First-principles data

Q: What does PBEsol ΔSCF on r²SCAN+rVV10 geometries give for a surface Cu atom (bonded to 9 Cu, and to N of the adsorbate; 0.3 Å above the adsorbate-free surface's top heavy atom; one of 3 alike) beside intact adsorbed HfCp(NMe2)3 on uncovered (111) face of copper (coverage 0.67 per nm²) (remark: its lab check passed, but had no case like this)?
A: The core-level Cu 2p3/2 binding energy (from the Fermi level, calibrated to one measured line) is 932.57 eV and the core-level Cu 2p3/2 binding-energy shift (relative to the substrate's own line) is -0.24 eV.

Q: What does DFT-r2SCAN give for an O atom (bonded to 2 In and 1 Zn; 3.00 Å from the defect) at interstitial H (charge -1; as H on metal; nearest metals In at 1.7 Å, Zn at 3.0 Å, Ga at 3.2 Å, Zn at 3.4 Å and Zn at 3.5 Å) in amorphous InGaZnO4 (cooled at 270 K/ps) (remark: such values missed their lab check; a learned potential made the glass; usually not the lowest form at this charge)?
A: The quadrupole coupling C_Q of ¹⁷O is 5.95 MHz and the field-gradient asymmetry η is 0.16.

Task: estimate the CCSD(T)//PBE0-D3(BJ) result for the gas-phase reaction Al(CH3)2Cp → Al(CH2)Cp + CH4 (remark: the same calculation in ωB97M-V missed its lab check on main-group barriers).
Answer: activation enthalpy at 298 K (one step) 308.6 kJ/mol

Q: What does TASK on r²SCAN geometries give for ZnO (P63mc) with Sc on 6.25% of the Zn sites (2.6×10²¹ cm⁻³) (periodic array of neutral dopants, at the undoped r2SCAN lattice, no spin-orbit coupling) (remark: the same calculation in HSE06 missed its lab check)?
A: The Fermi level above the valence band edge is 3.687 eV, the rise of the absorption edge is 1.856 eV, the optical effective mass of the electrons is 0.566 m_e and the unscreened plasma energy is 2.54 eV.

Q: What does DFT-r2SCAN give for N at an interstitial site in trinickel silicide [Pm$\bar{3}$m] (most stable site, N next to 6 Ni) (remark: rough, from a coarse k-mesh)?
A: The relaxation volume is 10.8 Å³.

Task: estimate the DFT-HSE06 result for a Pt atom occupying a Ga lattice site in gallium mononitride (net spin 1 μB at charge +2 and 2 μB at charge +1) (remark: such values missed their lab check).
Answer: relaxation energy (charge +2, from the geometry of charge +1) 0.50 eV, Huang Rhys factor (charge +2, from the geometry of charge +1) 13, effective phonon energy (charge +2, along the +2/+1 configuration coordinate) 32 meV, relaxation energy (charge +1, from the geometry of charge +2) 0.55 eV, Huang Rhys factor (charge +1, from the geometry of charge +2) 14 and effective phonon energy (charge +1, along the +2/+1 configuration coordinate) 33 meV

Task: estimate the DFT-r2SCAN result for Si-site V impurity at the basal 90° Shockley partial dislocation with C core in carborundum [P6$_3$mc] (4H polytype, Burgers vector 1/3⟨1-100⟩, line along ⟨11-20⟩, glide plane (0001), core structure: glide set, with the double-period reconstruction, one defect per 12.3 Å of line) (remark: this method missed its lab check in Si).
Answer: binding energy to the dislocation (positive if they attract, Fermi level 0.48 eV above the valence band) 0.58 eV and binding energy to the dislocation (positive if they attract, Fermi level 2.4 eV above the valence band) 1.04 eV

Task: estimate the RPBE ΔSCF on r²SCAN+rVV10 geometries result for a surface Ta atom (bonded to 5 C; 0.2 Å below the surface's top heavy atom; one of 13 alike) of TaC(100) (clean surface) (remark: its lab check passed, but had no case like this).
Answer: core-level Ta 4f7/2 binding-energy shift (relative to the substrate's own line) -0.12 eV